- Ga0.3125In0.6875As/Al0.5Ga0.5As0.4375Sb0.5625 heterojunction, (001) orientation, at the in-plane lattice constant of In0.25Ga0.75As: HSE06 with spin–orbit coupling electron barrier from the first layer into the second 0.959 eV, hole barrier from the first layer into the second -0.233 eV, calculated first layer's gap 0.505 eV, calculated second layer's gap 1.23 eV
- vertical MoO3/BiOBr heterostructure of monolayers: r²SCAN+rVV10 with HSE06 band edges electron barrier from the lower sheet into the upper -1.78 eV
- Fm-3m Cu(100) on Pmc21 AlGaN2(010) [wurtzite (10-10)]: r²SCAN+rVV10 shortest distance across 1.97 Å, interface dipole -0.0284 eV
- Cd2In3Sn3O12 (cadmium indium tin oxide) [#146]: r²SCAN bulk modulus 159 GPa